* Ba2NiB2O6 in C2/m: PBE+U net spin moment 0.0 μ_B/atom